## near-interfacial nitrogen vacancy in the Si3N4/Si(001) system, 2.1 Å into the amorphous Si3N4 from interface 1, total charge +1, reaction: among the atoms of the N vacancy + H2, a step that breaks Si-Si and H-H and forms Si-H and Si-H
r²SCAN results
remark: one path at one site in one model; a more direct path may be much lower; only H's modes are counted; not checked against measurements
ZPE correction to Ea,fwd with ordinary hydrogen (protium): 0.005 eV
ΔZPE of the forward barrier for D: 0.003 eV
zero-point energy correction to the reverse barrier for hydrogen: -0.105 eV
ΔE_ZPE,rev (D): -0.074 eV
zero-point vibrational energy (ZPVE) correction to the energy of reaction, with H: 0.109 eV
difference in zero-point energy between products and reactants, with deuterium: 0.077 eV

## regular Si-O bond near the interface of HfO2/SiO2 on Si(001), 1.7 Å into the amorphous SiO2 from interface 1, the upper (001) face of Si against SiO2, total charge 0, reaction: among the atoms of Si-O + H2O, a step that breaks Hf-O and O-H and forms O-H and Si-O
r²SCAN results
remark: one path at one site in one model; a more direct path may be much lower; only H's modes are counted, with one too many at the saddle; not checked against measurements
ZPE correction to Ea,fwd with ordinary hydrogen (protium): -0.069 eV
ΔZPE of the forward barrier for D: -0.049 eV
zero-point energy correction to the reverse barrier for hydrogen: -0.051 eV
ΔE_ZPE,rev (D): -0.036 eV
zero-point vibrational energy (ZPVE) correction to the energy of reaction, with H: -0.019 eV
difference in zero-point energy between products and reactants, with deuterium: -0.013 eV

## Si dangling orbital (•Si≡Ge2Si) in the near-interface region of HfO2/SiO2 on (001)-oriented Si0.75Ge0.25 strained to the Si lattice, 0.6 Å into the Si0.75Ge0.25 from interface 4, the lower (001) face of Si0.75Ge0.25 against SiO2, total charge -1, reaction: Si-H + H in a bond of the channel → bare Si + H2
r²SCAN results
remark: one path at one site in one model; the bonds that change differ from those named; only H's modes are counted, with one too many at the saddle; the same calculation in HSE06 missed its lab check
ZPE correction to Ea,fwd with ordinary hydrogen (protium): -0.077 eV
ΔZPE of the forward barrier for D: -0.055 eV
zero-point energy correction to the reverse barrier for hydrogen: -0.025 eV
ΔE_ZPE,rev (D): -0.018 eV
zero-point vibrational energy (ZPVE) correction to the energy of reaction, with H: -0.052 eV
difference in zero-point energy between products and reactants, with deuterium: -0.037 eV

## O vacancy near the interface of the (001) face of monoclinic HfO2 on amorphous SiO2, 0.2 Å into the monoclinic HfO2 from interface 1, total charge 0, reaction: the O vacancy + H2 → 2 H on its cations
r²SCAN results
remark: one path at one site in one model; only H's modes are counted; not checked against measurements
ZPE correction to Ea,fwd with ordinary hydrogen (protium): 0.055 eV
ΔZPE of the forward barrier for D: 0.039 eV
zero-point energy correction to the reverse barrier for hydrogen: -0.062 eV
ΔE_ZPE,rev (D): -0.044 eV
zero-point vibrational energy (ZPVE) correction to the energy of reaction, with H: 0.117 eV
difference in zero-point energy between products and reactants, with deuterium: 0.083 eV

## O vacancy near the amorphous SiO2/amorphous InGaZnO4 interface, 0.3 Å into the amorphous SiO2 from interface 1, total charge 0, reaction: the O vacancy + H2 → 2 H on its cations
r²SCAN results
remark: one path at one site in one model; may include a change elsewhere in the stack; only H's modes are counted; not checked against measurements
ZPE correction to Ea,fwd with ordinary hydrogen (protium): -0.058 eV
ΔZPE of the forward barrier for D: -0.041 eV
zero-point energy correction to the reverse barrier for hydrogen: -0.073 eV
ΔE_ZPE,rev (D): -0.052 eV
zero-point vibrational energy (ZPVE) correction to the energy of reaction, with H: 0.015 eV
difference in zero-point energy between products and reactants, with deuterium: 0.011 eV

## O vacancy near the amorphous HfO2/amorphous InGaZnO4 interface, 6.7 Å into the amorphous InGaZnO4 from interface 2, total charge +2, reaction: H in the O vacancy + H on a nearby anion → the vacancy + H2
r²SCAN results
remark: one path at one site in one model; the H2 is bound to the site; the end is hardly a minimum; the reactants have a lower arrangement; only H's modes are counted; not checked against measurements
ZPE correction to Ea,fwd with ordinary hydrogen (protium): -0.109 eV
ΔZPE of the forward barrier for D: -0.077 eV
zero-point energy correction to the reverse barrier for hydrogen: -0.027 eV
ΔE_ZPE,rev (D): -0.019 eV
zero-point vibrational energy (ZPVE) correction to the energy of reaction, with H: -0.082 eV
difference in zero-point energy between products and reactants, with deuterium: -0.058 eV

## •Ge≡Ge3 defect near the Al2O3/Ge(001) interface, 0.6 Å into the Ge from interface 2, the lower (001) face of Ge against Al2O3, total charge 0, reaction: Ge• + H2 → Ge-H + H
r²SCAN results
remark: one path at one site in one model; the released atom ends up bonded, not free; an end point may not be fully relaxed; only H's modes are counted; not checked against measurements
ZPE correction to Ea,fwd with ordinary hydrogen (protium): -0.168 eV
ΔZPE of the forward barrier for D: -0.119 eV
zero-point energy correction to the reverse barrier for hydrogen: -0.184 eV
ΔE_ZPE,rev (D): -0.130 eV
zero-point vibrational energy (ZPVE) correction to the energy of reaction, with H: 0.016 eV
difference in zero-point energy between products and reactants, with deuterium: 0.011 eV

## a Si dangling bond (backed by three C) near the interface of SiO2 on the polar faces of 4H-SiC (model 3), 0.6 Å into the 4H-SiC from interface 1, the Si face, (0001), of 4H-SiC against SiO2, total charge 0, reaction: Si• + H2 → Si-H + H
r²SCAN results
remark: one path at one site in one model; the released atom ends up bonded, not free; the reactants have a lower arrangement; only H's modes are counted; the same calculation in HSE06 missed its lab check
ZPE correction to Ea,fwd with ordinary hydrogen (protium): -0.085 eV
ΔZPE of the forward barrier for D: -0.060 eV
zero-point energy correction to the reverse barrier for hydrogen: -0.168 eV
ΔE_ZPE,rev (D): -0.119 eV
zero-point vibrational energy (ZPVE) correction to the energy of reaction, with H: 0.083 eV
difference in zero-point energy between products and reactants, with deuterium: 0.058 eV

## near-interfacial nitrogen vacancy in the Si2N2O/Si(001) system, 0.2 Å into the Si from interface 1, total charge +2, reaction: H in the N vacancy → the vacancy + H on a nearby anion
r²SCAN results
remark: one path at one site in one model; only H's modes are counted; not checked against measurements
ZPE correction to Ea,fwd with ordinary hydrogen (protium): -0.056 eV
ΔZPE of the forward barrier for D: -0.040 eV
zero-point energy correction to the reverse barrier for hydrogen: -0.178 eV
ΔE_ZPE,rev (D): -0.126 eV
zero-point vibrational energy (ZPVE) correction to the energy of reaction, with H: 0.122 eV
difference in zero-point energy between products and reactants, with deuterium: 0.086 eV

## near-interface Ge dangling bond (back bonds: 2 Ge, 1 O) in SiO2 on Ge(001), 0.6 Å into the Ge from interface 1, total charge 0, reaction: Ge• + H2O → Ge-OH + H
r²SCAN results
remark: one path at one site in one model; the bonds that change differ from those named; the released atom ends up bonded, not free; the reactants have a lower arrangement; only H's modes are counted; not checked against measurements
ZPE correction to Ea,fwd with ordinary hydrogen (protium): -0.207 eV
ΔZPE of the forward barrier for D: -0.147 eV
zero-point energy correction to the reverse barrier for hydrogen: -0.084 eV
ΔE_ZPE,rev (D): -0.059 eV
zero-point vibrational energy (ZPVE) correction to the energy of reaction, with H: -0.123 eV
difference in zero-point energy between products and reactants, with deuterium: -0.087 eV

## V_N near the Si3N4/GaN interface on the polar faces of GaN, 3.3 Å into the GaN from interface 2, the N face, (000-1), of GaN against Si3N4, total charge +2, reaction: H in the N vacancy → the vacancy + H on a nearby anion
r²SCAN results
remark: one path at one site in one model; a higher saddle may be missing; more than one step, with one saddle converged; only H's modes are counted; not checked against measurements
ZPE correction to Ea,fwd with ordinary hydrogen (protium): 0.133 eV
ΔZPE of the forward barrier for D: 0.094 eV
zero-point energy correction to the reverse barrier for hydrogen: -0.033 eV
ΔE_ZPE,rev (D): -0.023 eV
zero-point vibrational energy (ZPVE) correction to the energy of reaction, with H: 0.166 eV
difference in zero-point energy between products and reactants, with deuterium: 0.117 eV

## an O vacancy near the interface of SiO2 on relaxed Si0.25Ge0.75(001), 0.1 Å into the Si0.25Ge0.75 from interface 1, total charge 0, reaction: Si-Si + H2 → Si-H + H-Si
r²SCAN results
remark: one path at one site in one model; the reactants have a lower arrangement; only H's modes are counted; not checked against measurements
ZPE correction to Ea,fwd with ordinary hydrogen (protium): -0.074 eV
ΔZPE of the forward barrier for D: -0.052 eV
zero-point energy correction to the reverse barrier for hydrogen: -0.123 eV
ΔE_ZPE,rev (D): -0.087 eV
zero-point vibrational energy (ZPVE) correction to the energy of reaction, with H: 0.049 eV
difference in zero-point energy between products and reactants, with deuterium: 0.034 eV